Simulation summary

With r2SCAN+U, we obtain for GdTiSiO$_{5}$ (P$\bar{1}$) a net moment of 0.00 μB/atom. Calculations on NaLiHfGeO$_{5}$ (P2$_{1}$) with r2SCAN+rVV10 yield a density of 5.38 g/cm³ and a cohesive energy of 5.69 eV/atom. Calculations on NaGeTaO$_{5}$ (C2/c) with B3LYP yield a computed band gap of 5.44 eV. With DFT-r2SCAN, we obtain for the (0001) surface of TaAl12 (P63/m) an adsorption energy of whole N2 in r2SCAN of -0.96 eV. Calculations on the (01$\bar{1}$4) surface of La$_{6}$GeTe$_{5}$ (P$\bar{3}$m1) with DFT-r2SCAN (remark: on (01−14), next to Ge and La) yield a barrier to splitting gaseous H2 in r2SCAN of 0.22 eV, a barrier to splitting adsorbed H2 in r2SCAN of 0.37 eV, a transition-state energy for splitting H2 in r2SCAN of 0.22 eV and an energy of H2's fragments side by side in r2SCAN of -0.10 eV. With r2SCAN+U, we obtain for Sr16Co7PdMo8O48 (P-1) a bulk modulus of 143 GPa. Calculations on the (210) surface of CsAgTe (Pmma) with DFT-r2SCAN yield a surface energy of 0.18 J/m2. With r2SCAN+rVV10, we obtain for As$_{6}$S$_{5}$ (P1) (NSP calculation) a density of 3.57 g/cm³ and a cohesive energy of 3.19 eV/atom. With DFT-r2SCAN, we obtain for RbSc$_{4}$S$_{6}$ (P2$_{1}$/m) a bulk modulus of 42 GPa. Calculations on LuWO$_{4}$Cl (P$\bar{1}$) with GW (G₀W₀@r2SCAN) yield a computed band gap of 6.29 eV. With DFT-r2SCAN, we obtain for Zn$_{19}$S$_{18}$ (P3m1) a computed band gap of 1.62 eV. Calculations on SrLaAlTiO$_{6}$ (P4bm) with DFT-r2SCAN yield a shear modulus of 120 GPa and a Young's modulus of 298 GPa.